| compound | space group | functional | result |
|---|---|---|---|
| cubic Hf4Ni5Sn4 | P-43m | r2SCAN | bulk modulus 145 GPa |
| tetragonal BaMn2O4 | I41/a | r2SCANh | computed band gap 3.27 eV |